DFT results

At the r²SCAN level, V4SiTe4S4 (F-43m) shows a bandgap pressure coefficient αP of -30.2 meV/GPa, a calculated band-gap deformation potential dE_g/d ln V of 1.25 eV, a calculated volume deformation potential of the minimum direct band gap of 0.82 eV, a volume dependence of the magnetic moment, ∂ln m/∂ln V of 1.36 and a bulk modulus of 41.5 GPa. At the r²SCAN+rVV10 level, Rb2KAlP2 (Ibam) shows a bandgap pressure coefficient αP of 193 meV/GPa, a calculated band-gap deformation potential dE_g/d ln V of -4.12 eV, a calculated volume deformation potential of the minimum direct band gap of -4.12 eV and a bulk modulus of 21.3 GPa. According to r²SCAN, LaSiO3F (P-62c) has a bandgap pressure coefficient αP of 69.5 meV/GPa, a calculated band-gap deformation potential dE_g/d ln V of -7.90 eV, a calculated volume deformation potential of the minimum direct band gap of -7.82 eV and a bulk modulus of 114 GPa. At the r²SCAN+rVV10 level, cubic trisodium bismuthide shows a bandgap pressure coefficient αP of 141 meV/GPa, a calculated band-gap deformation potential dE_g/d ln V of -3.10 eV, a calculated volume deformation potential of the minimum direct band gap of -3.10 eV and a bulk modulus of 22.0 GPa. According to r²SCAN, TaSrAsO6 (P312, trigonal) has a bandgap pressure coefficient αP of 19.7 meV/GPa, a calculated band-gap deformation potential dE_g/d ln V of -1.96 eV, a calculated volume deformation potential of the minimum direct band gap of -1.13 eV and a bulk modulus of 99.3 GPa. According to r²SCAN, ZrTeO5 (C2/c, monoclinic) has a bandgap pressure coefficient αP of 49.4 meV/GPa, a calculated band-gap deformation potential dE_g/d ln V of -9.99 eV, a calculated volume deformation potential of the minimum direct band gap of -10.9 eV and a bulk modulus of 202 GPa. According to r²SCAN+rVV10, Mg2MnTe3 (Cc) has a bandgap pressure coefficient αP of -43.2 meV/GPa, a calculated band-gap deformation potential dE_g/d ln V of 1.73 eV, a calculated volume deformation potential of the minimum direct band gap of 1.40 eV, a volume dependence of the magnetic moment, ∂ln m/∂ln V of 0.11 and a bulk modulus of 40.0 GPa. According to r²SCAN, Bi2Ca2O5 (P-1, triclinic) has a bandgap pressure coefficient αP of -54.9 meV/GPa, a calculated band-gap deformation potential dE_g/d ln V of 2.45 eV, a calculated volume deformation potential of the minimum direct band gap of 1.99 eV and a bulk modulus of 44.7 GPa. At the r²SCAN level, TiLa2P2N6 (R-3m, rhombohedral) shows a bandgap pressure coefficient αP of -1.2 meV/GPa, a calculated band-gap deformation potential dE_g/d ln V of 0.22 eV, a calculated volume deformation potential of the minimum direct band gap of -1.13 eV and a bulk modulus of 185 GPa. According to r²SCAN, NaHF2 (Pnnm) has a bandgap pressure coefficient αP of 110 meV/GPa, a calculated band-gap deformation potential dE_g/d ln V of -3.98 eV, a calculated volume deformation potential of the minimum direct band gap of -4.22 eV and a bulk modulus of 36.2 GPa. At the r²SCAN+rVV10 level, C12H8MnN6O5 (P-1, triclinic) shows a bandgap pressure coefficient αP of -122 meV/GPa, a calculated band-gap deformation potential dE_g/d ln V of 3.06 eV, a calculated volume deformation potential of the minimum direct band gap of 2.93 eV, a volume dependence of the magnetic moment, ∂ln m/∂ln V of -0.01 and a bulk modulus of 25.2 GPa. At the r²SCAN+rVV10 level, GeAs4Se8 (F-43m) shows a bandgap pressure coefficient αP of -11.0 meV/GPa, a calculated band-gap deformation potential dE_g/d ln V of 0.44 eV, a calculated volume deformation potential of the minimum direct band gap of -0.03 eV and a bulk modulus of 40.2 GPa. At the r²SCAN+U level, MgNbMoO6 (P42nm) shows a bandgap pressure coefficient αP of -9.1 meV/GPa, a calculated band-gap deformation potential dE_g/d ln V of 1.72 eV, a calculated volume deformation potential of the minimum direct band gap of 1.59 eV, a volume dependence of the magnetic moment, ∂ln m/∂ln V of 0.43 and a bulk modulus of 190 GPa. According to r²SCAN+rVV10, SnMgAsP (Cc, monoclinic) has a bandgap pressure coefficient αP of 86.0 meV/GPa, a calculated band-gap deformation potential dE_g/d ln V of -5.12 eV, a calculated volume deformation potential of the minimum direct band gap of -5.12 eV and a bulk modulus of 59.5 GPa. At the r²SCAN level, Sr2Zn2P3 (C2/m) shows a bandgap pressure coefficient αP of -10.8 meV/GPa, a calculated band-gap deformation potential dE_g/d ln V of 0.66 eV, a calculated volume deformation potential of the minimum direct band gap of 0.36 eV and a bulk modulus of 61.5 GPa. According to r²SCAN, CuGd3SiS7 (P63, hexagonal) has a bandgap pressure coefficient αP of -13.0 meV/GPa, a calculated band-gap deformation potential dE_g/d ln V of 0.95 eV, a calculated volume deformation potential of the minimum direct band gap of 0.41 eV, a volume dependence of the magnetic moment, ∂ln m/∂ln V of 0.01 and a bulk modulus of 72.8 GPa.